Computed values

At the LAK on r²SCAN geometries level, an H atom (neighbours Ga at 1.69 Å (which has 4 O), Zn at 1.85 Å (4 O), Zn at 1.87 Å (5 O); nearest O at 2.23 and 2.33 Å) at an O vacancy with one H 3.9 Å away (charge -1; as H on metal; the missing O was bonded to 1 Ga and 3 Zn; the metals nearest to the vacant site are Ga at 1.6 Å, Zn at 1.6 Å, Ga at 2.0 Å, Ga at 3.2 Å and Ga at 3.3 Å) in amorphous In-Ga-Zn oxide (In:Ga:Zn = 1:3:2) (remark: such values missed their lab check, which had only other elements; a learned potential made the glass; it may ionize in a larger cell; metals trap two of the electrons, and in HSE06 such forms are almost never as stable as charge +1) shows a quadrupole coupling C_Q of ²H of -0.041 MHz and a field-gradient asymmetry η of 0.59.
According to HSE06 on r²SCAN geometries, an H atom (neighbours Ga at 1.60 Å (which has 3 O), Zn at 1.99 Å (4 O); nearest O at 2.63 and 2.73 Å) at an O vacancy holding one H (charge +1; as H on metal; the missing O was bonded to 2 Ga and 1 Zn; nearest metals Ga at 1.7 Å, Zn at 2.2 Å, Ga at 2.9 Å, Ga at 3.0 Å and Zn at 3.3 Å) in amorphous In-Ga-Zn oxide (In:Ga:Zn = 1:2:1) (remark: such values missed their lab check, which had only other elements; a learned potential made the glass; includes a lasting rearrangement of the glass) has a quadrupole coupling C_Q of ²H of 0.076 MHz and a field-gradient asymmetry η of 0.10.
At the LAK on r²SCAN geometries level, an H atom (of a hydroxyl; nearest O at 0.987 and 1.71 Å; its O has Ga at 1.84 Å (which has 4 O), In at 2.15 Å (6 O)) at interstitial H (charge +1; as a hydroxyl; nearest metals Ga at 2.2 Å, Ga at 2.5 Å, In at 2.6 Å, Ga at 2.8 Å and Ga at 3.0 Å) in amorphous In-Ga oxide (In:Ga = 1:5) (remark: such values missed their lab check, which had only other elements; a learned potential made the glass) shows a quadrupole coupling C_Q of ²H of 0.221 MHz and a field-gradient asymmetry η of 0.15.
At the LAK on r²SCAN geometries level, an H atom (neighbours Ga at 1.60 Å (which has 4 O), Zn at 1.84 Å (3 O); nearest O at 2.80 and 2.81 Å) at an O vacancy holding one H (charge +1; as H on metal; the missing O was bonded to 2 Ga and 1 Zn; nearest metals Ga at 1.8 Å, Zn at 2.0 Å, Ga at 3.1 Å, Ga at 3.5 Å and Zn at 3.6 Å) in amorphous oxide of Ga and Zn in the atomic ratio 1:1 (remark: such values missed their lab check, which had only other elements; a learned potential made the glass) shows a quadrupole coupling C_Q of ²H of 0.090 MHz and a field-gradient asymmetry η of 0.10.
At the LAK on r²SCAN geometries level, an H atom (neighbours In at 1.81 Å (which has 5 O), Zn at 1.82 Å (3 O); nearest O at 2.45 and 2.52 Å) at an O vacancy with one H 2.2 Å away (charge -1; as H on metal; the missing O was bonded to 2 In and 1 Zn; the metals nearest to the vacant site are In at 1.6 Å, Zn at 1.7 Å, In at 2.4 Å, Ga at 3.3 Å and In at 3.5 Å) in amorphous 3:1:1 indium-gallium-zinc oxide (remark: such values missed their lab check, which had only other elements; a learned potential made the glass; it may ionize in a larger cell; metals trap two of the electrons, and in HSE06 such forms are almost never as stable as charge +1) shows a quadrupole coupling C_Q of ²H of 0.043 MHz and a field-gradient asymmetry η of 0.64.
At the LAK on r²SCAN geometries level, an H atom (of a hydroxyl; nearest O at 0.973 and 1.96 Å; its O has Ga at 1.90 Å (which has 3 O), Ga at 1.94 Å (5 O)) at interstitial H (charge -1; as a hydroxyl; nearest metals Ga at 2.5 Å, Ga at 2.6 Å, In at 2.8 Å, In at 3.0 Å and In at 3.1 Å) in amorphous oxide of In and Ga in the atomic ratio 1:2 (remark: such values missed their lab check, which had only other elements; a learned potential made the glass; metals trap two of the electrons, and in HSE06 such forms are almost never as stable as charge +1; includes a lasting rearrangement of the glass) shows a quadrupole coupling C_Q of ²H of 0.263 MHz and a field-gradient asymmetry η of 0.10.
At the r²SCAN level, an H atom (neighbours Zn at 1.60 Å (which has 3 O), Zn at 1.77 Å (4 O); nearest O at 2.74 and 2.78 Å) at interstitial H (charge -1; as H on metal; nearest metals Zn at 1.6 Å, Zn at 1.8 Å, In at 2.6 Å, Ga at 3.1 Å and Ga at 3.4 Å) in amorphous 2:3:1 indium-gallium-zinc oxide (remark: such values missed their lab check, which had only other elements; a learned potential made the glass; usually not the lowest form at this charge; includes a lasting rearrangement of the glass) shows a quadrupole coupling C_Q of ²H of 0.054 MHz and a field-gradient asymmetry η of 0.66.
At the r²SCAN level, an H atom (of a hydroxyl; nearest O at 1.004 and 1.64 Å; its O has Ga at 1.94 Å (which has 4 O), In at 2.28 Å (6 O), In at 2.40 Å (4 O)) at interstitial H (charge -1; as a hydroxyl; nearest metals Ga at 2.3 Å, Ga at 2.6 Å, In at 2.6 Å, Ga at 2.6 Å and In at 2.7 Å) in amorphous In-Ga oxide (In:Ga = 1:1) (remark: such values missed their lab check, which had only other elements; a learned potential made the glass; metals trap two of the electrons, and in HSE06 such forms are almost never as stable as charge +1; includes a lasting rearrangement of the glass) shows a quadrupole coupling C_Q of ²H of 0.180 MHz and a field-gradient asymmetry η of 0.07.
At the r²SCAN level, an H atom (neighbours Zn at 1.72 Å (which has 3 O), In at 1.96 Å (4 O); nearest O at 2.44 and 2.46 Å) at an O vacancy with one H 2.2 Å away (charge -1; as H on metal; the missing O was bonded to 2 In and 1 Ga; the metals nearest to the vacant site are In at 1.4 Å, In at 1.9 Å, Ga at 2.9 Å, Zn at 3.0 Å and Ga at 3.1 Å) in low-density amorphous InGaZnO4 (5.53 g/cm³) (remark: such values missed their lab check, which had only other elements; a learned potential made the glass; it may ionize in a larger cell; metals trap two of the electrons, and in HSE06 such forms are almost never as stable as charge +1) shows a quadrupole coupling C_Q of ²H of -0.035 MHz and a field-gradient asymmetry η of 0.70.
At the LAK on r²SCAN geometries level, an H atom (of a hydroxyl; nearest O at 0.971 and 2.05 Å; its O has Ga at 1.91 Å (which has 5 O), Ga at 1.91 Å (6 O)) at interstitial H (charge +1; as a hydroxyl; nearest metals Ga at 2.3 Å, Ga at 2.4 Å, Ga at 2.7 Å, Ga at 2.9 Å and Ga at 3.1 Å) in amorphous oxide of Ga and Zn in the atomic ratio 5:1 (remark: such values missed their lab check, which had only other elements; a learned potential made the glass) shows a quadrupole coupling C_Q of ²H of 0.271 MHz and a field-gradient asymmetry η of 0.10.
According to LAK on r²SCAN geometries, an H atom (of a hydroxyl; nearest O at 0.968 and 2.38 Å; its O has In at 2.21 Å (which has 5 O), In at 2.39 Å (5 O), In at 2.41 Å (5 O)) at interstitial H (charge -1; as a hydroxyl; nearest metals In at 2.6 Å, In at 2.7 Å, In at 2.7 Å, In at 2.7 Å and In at 2.7 Å) in amorphous In-Ga-Zn oxide (In:Ga:Zn = 4:1:1) (remark: such values missed their lab check, which had only other elements; a learned potential made the glass; the structure isn't a minimum in HSE06; it may ionize in a larger cell; metals trap two of the electrons, and in HSE06 such forms are almost never as stable as charge +1) has a quadrupole coupling C_Q of ²H of 0.290 MHz and a field-gradient asymmetry η of 0.02.
At the LAK on r²SCAN geometries level, an H atom (of a hydroxyl; nearest O at 0.989 and 1.68 Å; its O has Zn at 1.99 Å (which has 4 O), Zn at 2.14 Å (5 O), In at 2.26 Å (5 O)) at interstitial H (charge -1; as a hydroxyl; nearest metals Zn at 2.5 Å, Zn at 2.6 Å, Zn at 2.6 Å, Zn at 2.6 Å and In at 2.7 Å) in amorphous In-Ga-Zn oxide (In:Ga:Zn = 1:1:2) (remark: such values missed their lab check, which had only other elements; a learned potential made the glass; it may ionize in a larger cell; metals trap two of the electrons, and in HSE06 such forms are almost never as stable as charge +1; includes a lasting rearrangement of the glass) shows a quadrupole coupling C_Q of ²H of 0.213 MHz and a field-gradient asymmetry η of 0.04.
According to HSE06 on r²SCAN geometries, an H atom (of a hydroxyl; nearest O at 0.975 and 2.19 Å; its O has Zn at 2.05 Å (which has 4 O), In at 2.21 Å (5 O), In at 2.26 Å (4 O)) at interstitial H (charge -1; as a hydroxyl; nearest metals Zn at 2.5 Å, Zn at 2.6 Å, Zn at 2.6 Å, In at 2.7 Å and In at 2.8 Å) in amorphous oxide of In and Zn in the atomic ratio 2:1 (remark: such values missed their lab check, which had only other elements; a learned potential made the glass; it may ionize in a larger cell; metals trap two of the electrons, and in HSE06 such forms are almost never as stable as charge +1) has a quadrupole coupling C_Q of ²H of 0.273 MHz and a field-gradient asymmetry η of 0.06.
At the LAK on r²SCAN geometries level, an H atom (neighbours Ga at 1.64 Å (which has 3 O), Zn at 1.74 Å (3 O); nearest O at 2.60 and 2.80 Å) at an O vacancy holding two H (charge 0; as two H on metals; the missing O was bonded to 1 Ga and 3 Zn; nearest metals Ga at 1.6 Å, Zn at 2.1 Å, Zn at 2.2 Å, Zn at 3.0 Å and Zn at 3.5 Å) in amorphous oxide of Ga and Zn in the atomic ratio 1:5 (remark: such values missed their lab check, which had only other elements; a learned potential made the glass; includes a lasting rearrangement of the glass) shows a quadrupole coupling C_Q of ²H of 0.065 MHz and a field-gradient asymmetry η of 0.47.
At the r²SCAN level, an H atom (of a hydroxyl; nearest O at 0.972 and 1.94 Å; its O has Zn at 2.06 Å (which has 5 O), Zn at 2.14 Å (6 O), In at 2.18 Å (6 O)) at interstitial H (charge +1; as a hydroxyl; nearest metals Zn at 2.5 Å, Zn at 2.5 Å, Zn at 2.5 Å, In at 2.7 Å and In at 2.8 Å) in amorphous oxide of In and Zn in the atomic ratio 1:1 (remark: such values missed their lab check, which had only other elements; a learned potential made the glass; includes a lasting rearrangement of the glass) shows a quadrupole coupling C_Q of ²H of 0.269 MHz and a field-gradient asymmetry η of 0.01.
At the LAK on r²SCAN geometries level, an H atom (neighbours Zn at 1.64 Å (which has 3 O), Zn at 1.67 Å (3 O); nearest O at 2.89 and 2.89 Å) at an O vacancy holding two H (charge +2; as one H on metal and a hydroxyl; the missing O was bonded to 1 Ga and 3 Zn; nearest metals Zn at 1.7 Å, Zn at 2.0 Å, Zn at 2.9 Å, Ga at 3.0 Å and Zn at 3.1 Å) in amorphous oxide of Ga and Zn in the atomic ratio 1:2 (remark: such values missed their lab check, which had only other elements; a learned potential made the glass; includes a lasting rearrangement of the glass; the sign means little, as η is near 1) shows a quadrupole coupling C_Q of ²H of -0.049 MHz and a field-gradient asymmetry η of 0.99.